Calculated properties

Compound, System, Theory, Remark, Al-I bond length in the transition state (breaking bond) [angstrom], Modulus of the imaginary harmonic frequency of the transition structure on a rigid slab [cm^-1], net QTAIM charge on the adsorbate in the transition state [e], ZPE correction to the forward barrier [eV]
I loss from adsorbed AlI3 to give AlI2* and I* on the Al/Ni termination of NiAl(110) after preadsorption of 3.2 CH2CHCH2/nm², periodic surface cell of 0.94 square nanometres, rev-vdW-DF2, the surface itself rearranges, 3.11, 58, 0.03, -0.01
surface reaction AlFI2* → AlFI* + I* on aluminum-terminated D023-ZrAl3(110), -, rev-vdW-DF2, -, 2.99, 18, -1.23, -0.01